wurtzite-phase Al0.67Sc0.33N(0001) layer between two platinum (111) contacts held at the same potential, 16 cation planes thick, ordered alloy with zigzag chains of the rarer cation, fcc Pt strained to fit the film, abrupt single-domain model, at the interface that the polarization points away from | r2SCAN+rVV10 (remark: not checked against measurements) | 2D density of N(film)···Pt(electrode) close contacts 10.9 per nm² | d_min(N_film–Pt_electrode) 2.09 Å | average N(film)–Pt(electrode) contact distance 2.12 Å | 2D density of Sc(film)···Pt(electrode) close contacts 14.5 per nm² | d_min(Sc_film–Pt_electrode) 2.66 Å | average Sc(film)–Pt(electrode) contact distance 3.32 Å